DFT results

The reaction AlCl3(g) + NH2* → NH(AlCl2)* + HCl(g) (exchange with a surface group; the two bonds swap partners) at a surface Al atom on otherwise H-terminated AlN(0001) (H on 3 of every 4 surface atoms, including a neighbouring Al, 1.00 nm² slab cell) was studied in r2SCAN+rVV10 (remark: the surface rearranged as it relaxed), where its zero-point correction to the reaction energy (from the separated reactants to the separated products) equals -0.16 eV.
Within r2SCAN+rVV10, the reaction GeH3SiH3(g) + H* → GeH3* + SiH4(g) (exchange with a surface group; the two bonds swap partners) at a surface Sn atom next to Ge on H-covered Ge(001)-2×1 (2.56 nm² cell) (remark: the path's product lies well above the lowest) is found to have a zero-point correction to the reaction energy (from the separated reactants to the separated products) of -0.06 eV.
Within r2SCAN+rVV10, the reaction Si-Si + CH3OH → Si-OCH3 + H-Si of one molecule with one Si-Si bond in amorphous hydrogenated silicon with 10 at.% hydrogen content (simulated as H12Si108) (chosen typical bond 2.29 Å, attacked Si 2×H + 2×Si, leaving Si 4×Si at 101°, 103°, 132° to the bond) (remark: a learned potential made the glass; other bonds change too; some cells of the glass have a lower form; the attacked bond doesn't fully break) is found to have a zero-point correction to the reaction energy (from the free gas and the empty glass) of -0.02 eV.
Within r2SCAN+rVV10, the reaction In-O + HF → In-F + H-O of one molecule with one In-O bond in amorphous InGaZnO4 (at one 2.26 Å bond picked as typical, with the attacked In bonded to 6 O, and the leaving O to 2 Zn and 2 In at angles of 90°, 99° and 132° to the bond) (remark: a learned potential made the glass; other bonds change too; the molecule falls apart with no barrier) is found to have a zero-point correction to the reaction energy (from the free gas and the empty glass) of 0.13 eV.
The etch step HCl(g) → Cl (on 1 Al) + H (on 1 O), with the surface's O-Al and O-Al parted (HCl splitting its H-Cl bond, starting over Al and O) on amorphous Al2O3 with a surface F coverage of 7.2 nm⁻² (computational cell spanning 1.11 nm² in the surface plane) was studied in r2SCAN+rVV10 (remark: a surface atom is also pulled from its site; one patch of a glass that a learned potential made; the surface is metastable, as it has a lower form), where its zero-point correction to the reaction energy (from the separated reactants to the product) equals 0.13 eV.
The etch step (*Ge)(*GeH)GeF2 + F(g) → (*GeH)GeF3 + *Ge• (F• breaking the Ge-Ge back bond; once the site has reacted with 1 HF) on Ge(110) whose top-layer Ge atoms each carry one H (simulation cell with a 1.36 nm² cross-section parallel to the surface) was studied in r2SCAN+rVV10, where its zero-point correction to the reaction energy (from the separated reactants to the product) equals 0.05 eV.
Within r2SCAN+rVV10, the reaction AsH2* + H* → AsH* + H2(g) (elimination from an adsorbed fragment; the group's H leaves with the other site's H) at two bonded surface atoms (Ga-AsH2 and Sb-H) on otherwise bare GaSb(110) (cell cross-section 1.58 nm² parallel to the surface) (remark: the path's product lies well above the lowest) is found to have a zero-point correction to the reaction energy (to the separated products) of -0.10 eV.
Within r2SCAN+rVV10, the reaction H2O(g) → OH* + H* (dissociative adsorption) at two neighbouring top atoms (bare Si and bare Si) on 4H-SiC (0001) surface with the remaining sites H-covered (cell cross-section 0.98 nm² parallel to the surface) (remark: its electronic state is in doubt) is found to have a zero-point correction to the reaction energy (from the separated reactants to the product) of 0.06 eV.
Within r2SCAN+rVV10, the etch step (*Si)3SiF + Br(g) → (*Si)2SiBrF + *Si• (Br• breaking the Si-Si back bond) on Si(111) whose top-layer Si atoms each carry one F (simulation cell with a 1.15 nm² cross-section parallel to the surface) (remark: its electronic state is in doubt; without the halogen atom's spin-orbit coupling) is found to have a zero-point correction to the reaction energy (from the separated reactants to the product) of 0.01 eV.
Within r2SCAN+rVV10, the etch step *WOF2 + *F → WOF3(g) (the W is an adatom, and takes F from the terrace) on W(110) with 0.9 F/nm² on the terrace (simulation cell with a 1.13 nm² cross-section parallel to the surface) (remark: the open-shell product is less sure) is found to have a zero-point correction to the reaction energy (to the separated products) of -0.02 eV.
Within r2SCAN+rVV10, the etch step (*Si)SiCl3 → *SiCl + SiCl2(g) (SiCl2 leaving; once the site has reacted with 2 Cl2) on (2×1)-reconstructed Si0.5Ge0.5(100) surface with each dimer atom terminated by one chlorine atom (Si site (starting bonds Cl 2.05, Cl 2.05, Cl 2.06, Si 2.46 Å) whose 2.06 Å and 2.46 Å bonds are both broken, cell area 1.22 nm²) (remark: includes the strain of a crowded layer; may include the relief of strain in an etched pit; one random arrangement of the alloy) is found to have a zero-point correction to the reaction energy (to the separated products) of -0.06 eV.
The reaction OH* + tBuOH → OtBu* + H2O (surface group's replacement) on hydroxylated rutile SnO2(110), with 4.7 terminal OH and 4.7 bridging OH per nm² (1.29 nm² cell) was studied in r2SCAN+rVV10 (remark: sensitive to the slab's thickness), where its zero-point correction to the reaction energy (from the separated reactants to the separated products) equals -0.12 eV.
Within r2SCAN+rVV10, the ligand transfer Cl* + Zn(CH3)2 → CH3* + ZnCl(CH3), which hands CH3 to a top Cu atom (originally bonded to 3 Cl) on CuCl(110) (simulation cell with a 1.60 nm² cross-section parallel to the surface) (remark: the product has a lower form; the whole slab distorted, so it may not be the real surface) is found to have a zero-point correction to the reaction energy (from the separated reactants to the separated products) of 0.02 eV.
Within r2SCAN+rVV10, the etch step *InCl + HCl(g) → *InCl-Cl + H (on 1 As) (HCl splitting its H-Cl bond; once the site has reacted with 1 HCl) on bare In0.5Ga0.5As(110) (1.46 nm² cell) (remark: other bonds change too; the alloy is an ordered stand-in; the product isn't quite the equation's) is found to have a zero-point correction to the reaction energy (from the separated reactants to the product) of 0.04 eV.
The ligand transfer F* + AlH(CH3)2 → H* + AlF(CH3)2, which hands H to a top Li atom (originally bonded to 5 F) on LiF(100) (1.18 nm² cell) was studied in r2SCAN+rVV10 (remark: the ligand ends on another atom), where its zero-point correction to the reaction energy (from the separated reactants to the separated products) equals -0.01 eV.
The reaction Cl* + H* → HCl(g) (recombinative desorption) at the two atoms of one dimer (Ga-Cl and P-H) on otherwise clean GaP(001)-2×4 with mixed dimers (2.36 nm² cell) was studied in r2SCAN+rVV10, where its zero-point correction to the reaction energy (to the separated products) equals -0.06 eV.
The etch step (*N)2(*NH)SiF + HF(g) → (*N)(*NH)SiF2 + *NH (HF breaking the Si-N back bond (to *N)) on β-Si3N4(0001) surface with 6.0 F atoms and 6.0 NH groups per nm² (computational cell spanning 1.50 nm² in the surface plane) was studied in r2SCAN+rVV10 (remark: the product has a lower form), where its zero-point correction to the reaction energy (from the separated reactants to the product) equals 0.12 eV.
The reaction B-O-H* + AlMe3 → B-O-AlMe2* + CH4 (next cycle's ligand exchange; following O-H* + BCl3 → O-BCl2* + HCl and then O-BCl2* + H2O → O-BCl(OH)* + HCl and then O-BCl(OH)* + H2O → O-B(OH)2* + HCl; the grafted B is bonded to one O of the surface) on (101)-oriented alpha-cristobalite SiO2 with a silanol number of 4.9 OH/nm2 (all single silanols) (calculated in a cell of 1.63 square nanometers) was studied in r2SCAN+rVV10 (remark: other bonds change too), where its zero-point correction to the reaction energy (from the separated reactants to the separated products) equals 0.08 eV.
The etch step *Mg + *OH + HCl(g) + H2O(g) → *Mg-Cl + H2O(g) + H2O(g) (HCl turning OH into H2O, with H2O as the proton's relay) on hydroxylated MgO(111), with 13.1 bridging OH per nm² (0.91 nm² cell) was studied in r2SCAN+rVV10, where its zero-point correction to the reaction energy (from the separated reactants to the separated products) equals 0.05 eV.
The reaction Sr-O + HCl → Sr-Cl + H-O of one molecule with one Sr-O bond in SrTiO3 with an amorphous structure (one site picked for a low TS, d(Sr–O) = 2.66 Å, CN(attacked Sr) = 7 O, CN(leaving O) = 1 Ti + 3 Sr, angles to the bond at O = 81°, 107°, 136°) was studied in r2SCAN+rVV10 (remark: a learned potential made the glass; other bonds change too; the molecule falls apart with no barrier), where its zero-point correction to the reaction energy (from the free gas and the empty glass) equals 0.14 eV.
The reaction Pt(MeCp)Me3 → Pt(MeCp)Me2* + Me* (dissociative adsorption) on clean Cu(111) (cell cross-section 0.88 nm² parallel to the surface) was studied in r2SCAN+rVV10 (remark: other bonds change too), where its zero-point correction to the reaction energy (from the separated reactants to the product) equals -0.08 eV.